First-principles data

Task: estimate the DFT (PBEsol) result for randomly distributed O interstitials in trimolybdenum silicide in No. 223 (6.2 defects per 100 lattice sites) (remark: the interstitials may not be on their most stable site; not fully relaxed).
Answer: typical spacing from one oxygen atom to the closest other oxygen atom 3.75 Å, typical interatomic distance from oxygen to the closest silicon atom 1.70 Å, typical interatomic distance from oxygen to the closest molybdenum atom 2.03 Å, typical spacing from one silicon atom to the closest other silicon atom 4.06 Å, typical interatomic distance from silicon to the closest molybdenum atom 2.63 Å and typical spacing from one molybdenum atom to the closest other molybdenum atom 2.43 Å